Q: What does HSE12 give for the (10-10) surface of MgFe2 [P63/mmc] (8.3 Å film)?
A: The work function Φ is 3.79 eV.

Task: estimate the DFT-PBEsol result for a (100) slab of Co₂Ga₅Sr [Immm] (4.0 Å thin film).
Answer: work function Φ 3.39 eV

Task: estimate the BEEF-vdW result for a (100) slab of Hf₄PdRh [Cmmm] (9.2 Å thin film).
Answer: work function Φ 4.12 eV

Task: estimate the DFT (r2SCAN) result for a (10-10) slab of Au₂CNV₄ [P-3m1] (5.0 Å thin film) (remark: doubtful).
Answer: work function Φ 3.73 eV

Task: estimate the r2SCAN+SOC result for a (100) slab of Ba₂S₂Se₂Ta [I4/mmm] (11.9 Å thin film).
Answer: work function Φ 3.32 eV

Task: estimate the DFT (LDA) result for the (010) surface of Ca3Ni2Ga3 [C2/m] (10.2 Å film).
Answer: work function Φ 3.16 eV

Task: estimate the TASK result for the (101) surface of Sr8Ag [I4/mmm] (8.4 Å film).
Answer: work function Φ 2.14 eV

Task: estimate the r2SCAN+D3(BJ) result for a (10-10) slab of PtSiZr [P-62m] (9.5 Å thin film).
Answer: work function Φ 4.46 eV